Computed values

According to DFT (r2SCAN), NiTiC in P-62m has an imaginary dielectric function ε2 (interband only) at 0.5 eV of 43, an imaginary dielectric function ε2 (interband only) at 0.75 eV of 41, an imaginary dielectric function ε2 (interband only) at 1 eV of 38, an imaginary dielectric function ε2 (interband only) at 1.25 eV of 28, an imaginary dielectric function ε2 (interband only) at 1.5 eV of 23 and an imaginary dielectric function ε2 (interband only) at 2 eV of 18.
According to DFT (r2SCAN), Sn2NiSc6 in P-62m has an imaginary dielectric function ε2 (interband only) at 3 eV of 12 and an imaginary dielectric function ε2 (interband only) at 5 eV of 7.6.
According to DFT (r2SCAN), Co8NiS8 pentlandite has an imaginary dielectric function ε2 (interband only) at 0.5 eV of 49, an imaginary dielectric function ε2 (interband only) at 0.75 eV of 50, an imaginary dielectric function ε2 (interband only) at 1 eV of 47, an imaginary dielectric function ε2 (interband only) at 1.25 eV of 35, an imaginary dielectric function ε2 (interband only) at 1.5 eV of 26 and an imaginary dielectric function ε2 (interband only) at 2 eV of 24.
At the DFT (r2SCAN) level, AgPd3Ti8 in P4/mmm shows an imaginary dielectric function ε2 (interband only) at 3 eV of 11 and an imaginary dielectric function ε2 (interband only) at 5 eV of 9.7.
According to DFT (r2SCAN), Cu6Se2S in C2/m has an imaginary dielectric function ε2 (interband only) at 3 eV of 8.3 and an imaginary dielectric function ε2 (interband only) at 5 eV of 7.5.
At the DFT (r2SCAN) level, Al5Ag4 in P-1 shows an imaginary dielectric function ε2 (interband only) at 3 eV of 9.9 and an imaginary dielectric function ε2 (interband only) at 5 eV of 3.1.
According to r2SCAN+rVV10, Y2LaSb3 in Immm has an imaginary dielectric function ε2 (interband only) at 0.5 eV of 1.1, an imaginary dielectric function ε2 (interband only) at 0.75 eV of 4.4, an imaginary dielectric function ε2 (interband only) at 1 eV of 12, an imaginary dielectric function ε2 (interband only) at 1.25 eV of 15, an imaginary dielectric function ε2 (interband only) at 1.5 eV of 12 and an imaginary dielectric function ε2 (interband only) at 2 eV of 11.
According to DFT (r2SCAN), Ga5Cu2Mg4 in P2/m has an imaginary dielectric function ε2 (interband only) at 3 eV of 9.5 and an imaginary dielectric function ε2 (interband only) at 5 eV of 3.1.
According to DFT (r2SCAN), SrCaRh2In4 in Amm2 has an imaginary dielectric function ε2 (interband only) at 3 eV of 11 and an imaginary dielectric function ε2 (interband only) at 5 eV of 5.3.
At the DFT (r2SCAN) level, ZnCu2Zr in P63/mmc shows an imaginary dielectric function ε2 (interband only) at 3 eV of 15 and an imaginary dielectric function ε2 (interband only) at 5 eV of 9.9.
At the DFT (r2SCAN) level, Hf5ZrRu6 in Cmmm shows an imaginary dielectric function ε2 (interband only) at 3 eV of 18 and an imaginary dielectric function ε2 (interband only) at 5 eV of 16.
At the r2SCAN+rVV10 level, Bi4Ag3YBa2 in P-4m2 shows an imaginary dielectric function ε2 (interband only) at 3 eV of 14 and an imaginary dielectric function ε2 (interband only) at 5 eV of 5.7.
At the DFT (r2SCAN) level, Ir2NiBa in R-3m shows an imaginary dielectric function ε2 (interband only) at 3 eV of 9.9 and an imaginary dielectric function ε2 (interband only) at 5 eV of 7.3.
At the DFT (r2SCAN) level, Pd4Sc5Ge6 in Immm shows an imaginary dielectric function ε2 (interband only) at 3 eV of 16 and an imaginary dielectric function ε2 (interband only) at 5 eV of 9.0.
According to DFT (r2SCAN), Tl3Er in Pm-3m has an imaginary dielectric function ε2 (interband only) at 3 eV of 9.5 and an imaginary dielectric function ε2 (interband only) at 5 eV of 5.5.
According to DFT (r2SCAN), PtPd2Ni in P4/mmm has an imaginary dielectric function ε2 (interband only) at 3 eV of 11 and an imaginary dielectric function ε2 (interband only) at 5 eV of 4.4.
According to DFT (r2SCAN), Al2CrW in P4mm has an imaginary dielectric function ε2 (interband only) at 3 eV of 33 and an imaginary dielectric function ε2 (interband only) at 5 eV of 13.
At the DFT (r2SCAN) level, Cr3W in Fm-3m shows an imaginary dielectric function ε2 (interband only) at 0.5 eV of 29, an imaginary dielectric function ε2 (interband only) at 0.75 eV of 11, an imaginary dielectric function ε2 (interband only) at 1 eV of 12, an imaginary dielectric function ε2 (interband only) at 1.25 eV of 18, an imaginary dielectric function ε2 (interband only) at 1.5 eV of 28 and an imaginary dielectric function ε2 (interband only) at 2 eV of 39.
According to DFT (r2SCAN), CoLaN in P42/mmc has an imaginary dielectric function ε2 (interband only) at 0.5 eV of 19, an imaginary dielectric function ε2 (interband only) at 0.75 eV of 35, an imaginary dielectric function ε2 (interband only) at 1 eV of 17, an imaginary dielectric function ε2 (interband only) at 1.25 eV of 21, an imaginary dielectric function ε2 (interband only) at 1.5 eV of 19 and an imaginary dielectric function ε2 (interband only) at 2 eV of 11.
At the DFT (r2SCAN) level, AlTiY2N in P4/mmm shows an imaginary dielectric function ε2 (interband only) at 0.5 eV of 25, an imaginary dielectric function ε2 (interband only) at 0.75 eV of 18, an imaginary dielectric function ε2 (interband only) at 1 eV of 17, an imaginary dielectric function ε2 (interband only) at 1.25 eV of 17, an imaginary dielectric function ε2 (interband only) at 1.5 eV of 20 and an imaginary dielectric function ε2 (interband only) at 2 eV of 19.
At the DFT (r2SCAN) level, Mg5NiAu4 in P4/mmm shows an imaginary dielectric function ε2 (interband only) at 3 eV of 4.5 and an imaginary dielectric function ε2 (interband only) at 5 eV of 2.7.
According to DFT (r2SCAN), Zn5La6Sb in Cmmm has an imaginary dielectric function ε2 (interband only) at 0.5 eV of 50, an imaginary dielectric function ε2 (interband only) at 0.75 eV of 35, an imaginary dielectric function ε2 (interband only) at 1 eV of 40, an imaginary dielectric function ε2 (interband only) at 1.25 eV of 39, an imaginary dielectric function ε2 (interband only) at 1.5 eV of 33 and an imaginary dielectric function ε2 (interband only) at 2 eV of 20.
According to DFT (r2SCAN), AlCu in I41/amd has an imaginary dielectric function ε2 (interband only) at 0.5 eV of 18, an imaginary dielectric function ε2 (interband only) at 0.75 eV of 36, an imaginary dielectric function ε2 (interband only) at 1 eV of 61, an imaginary dielectric function ε2 (interband only) at 1.25 eV of 51, an imaginary dielectric function ε2 (interband only) at 1.5 eV of 31 and an imaginary dielectric function ε2 (interband only) at 2 eV of 14.
At the DFT (r2SCAN) level, RhLaCa2 in Cmcm shows an imaginary dielectric function ε2 (interband only) at 3 eV of 7.9 and an imaginary dielectric function ε2 (interband only) at 5 eV of 4.2.
According to DFT (r2SCAN), NdPtIn in P-62m has an imaginary dielectric function ε2 (interband only) at 3 eV of 13 and an imaginary dielectric function ε2 (interband only) at 5 eV of 8.1.
At the DFT (r2SCAN) level, AlNb4Ta5 in C2/m shows an imaginary dielectric function ε2 (interband only) at 3 eV of 15 and an imaginary dielectric function ε2 (interband only) at 5 eV of 16.
According to DFT (r2SCAN), SnSc4C2As in P-6m2 has an imaginary dielectric function ε2 (interband only) at 0.5 eV of 2.5, an imaginary dielectric function ε2 (interband only) at 0.75 eV of 2.5, an imaginary dielectric function ε2 (interband only) at 1 eV of 6.6, an imaginary dielectric function ε2 (interband only) at 1.25 eV of 13, an imaginary dielectric function ε2 (interband only) at 1.5 eV of 19 and an imaginary dielectric function ε2 (interband only) at 2 eV of 18.
According to DFT (r2SCAN), Au4Ba3 in Cmcm has an imaginary dielectric function ε2 (interband only) at 0.5 eV of 42, an imaginary dielectric function ε2 (interband only) at 0.75 eV of 28, an imaginary dielectric function ε2 (interband only) at 1 eV of 22, an imaginary dielectric function ε2 (interband only) at 1.25 eV of 19, an imaginary dielectric function ε2 (interband only) at 1.5 eV of 17 and an imaginary dielectric function ε2 (interband only) at 2 eV of 13.
At the DFT (r2SCAN) level, Ag5Pd2 in C2/m shows an imaginary dielectric function ε2 (interband only) at 3 eV of 8.2 and an imaginary dielectric function ε2 (interband only) at 5 eV of 4.0.
At the DFT (r2SCAN) level, ordered VW0.5Mo0.5 in P4/mmm shows an imaginary dielectric function ε2 (interband only) at 3 eV of 21 and an imaginary dielectric function ε2 (interband only) at 5 eV of 19.
At the DFT (r2SCAN) level, PdCoBa2N in P4/mmm shows an imaginary dielectric function ε2 (interband only) at 3 eV of 9.9 and an imaginary dielectric function ε2 (interband only) at 5 eV of 3.8.
At the DFT (r2SCAN) level, Ce2ONSe in P3m1 shows an imaginary dielectric function ε2 (interband only) at 3 eV of 7.0 and an imaginary dielectric function ε2 (interband only) at 5 eV of 4.5.